When Na2ScMnSe4 (P2/m) is calculated with r2SCAN, the E_form is -1.42 eV per atom. We ran r²SCAN+SOC on SbTe2Se3 (Pm) and found that its E_form is -0.03 eV per atom. We ran PET-MAD-S 1.6 (machine-learned potential) on LaCuAs (P63/mmc) and found that its E_form is -1.06 eV per atom. We ran HSE06 on Ga4AlN3As2 (Imm2) (remark: doubtful: it includes the strain energy of another functional's geometry) and found that its E_form is -0.42 eV per atom. When MgPt5P (P4/mmm) is calculated with OFR2, the E_form is -0.59 eV per atom. When Mg3Zn4Te7 (R3m) is calculated with LDA (remark: doubtful: it includes the strain energy of another functional's geometry), the E_form is -0.57 eV per atom. When KLi2AsS4 (I-42m) is calculated with r²SCAN+D4 (remark: doubtful: it includes the strain energy of another functional's geometry), the E_form is -1.06 eV per atom. We ran LDA on BGaAl3As5 (Imm2) and found that its E_form is -0.24 eV per atom. When CsAcSeS (P2/m) is calculated with PBEsol, the E_form is -1.84 eV per atom. We ran rVV10 on WHf3O8 (P-6m2) and found that its E_form is -2.57 eV per atom. We ran r²SCAN+rVV10 on HfPt4S10 (C2/m) and found that its E_form is -0.76 eV per atom. When Ge3Si2C3 (Fmm2) is calculated with vdW-DF2, the E_form is 0.37 eV per atom. We ran r2SCAN on LaGe2Al2 (I4/mmm) and found that its E_form is -0.45 eV per atom. We ran r2SCAN on LaBi4AgS8 (R3m) and found that its E_form is -0.74 eV per atom. When Mo2RhCu (P4/mmm) is calculated with PET-OMAD-S (machine-learned potential), the E_form is 0.06 eV per atom. We ran SOGGA on NaCa2BiO (P4/mmm) and found that its E_form is -1.56 eV per atom. When Hf3N (P6322) is calculated with OFR2, the E_form is -1.09 eV per atom. We ran HSE06 on Ta3S (Pm-3n) and found that its E_form is 0.01 eV per atom. We ran r²SCAN-L on CaYPtGa (Amm2) and found that its E_form is -0.86 eV per atom. We ran PBEsol on ScCuSSe (C2/m) and found that its E_form is -1.25 eV per atom. When Ti8Ni2AgPd (I4/mmm) is calculated with BEEF-vdW, the E_form is -0.25 eV per atom. We ran vdW-DF2 on magnesium germanium nitride (MgGeN2) (R-3m) and found that its E_form is -0.16 eV per atom. We ran optB88-vdW on Al5N2P2As (R3m) (remark: doubtful: it includes the strain energy of another functional's geometry) and found that its E_form is -0.73 eV per atom. We ran r²SCAN+D4 on GaAl2As2Sb (Imm2) and found that its E_form is -0.43 eV per atom. We ran vdW-DF on LiMoCl6 (R-3) and found that its E_form is -1.49 eV per atom. When MgBeGe2P4 (I-4) is calculated with WC (remark: doubtful: it includes the strain energy of another functional's geometry), the E_form is -0.26 eV per atom. We ran TM on BaZnGa3 (I-4m2) and found that its E_form is -0.43 eV per atom. We ran optB88-vdW on TiMo3Se2Te6 (P3m1) (remark: doubtful: it includes the strain energy of another functional's geometry) and found that its E_form is -0.43 eV per atom. We ran PBEsol on Ni2AuIn (P4/mmm) and found that its E_form is -0.13 eV per atom. When Cs3AgTe (P63/m) is calculated with LDA, the E_form is -0.60 eV per atom. We ran LDA on SrLuZn2Ga2 (P-3m1) and found that its E_form is -0.51 eV per atom. We ran r²SCAN+SOC on Pt3Zn (Cmmm) and found that its E_form is -0.34 eV per atom.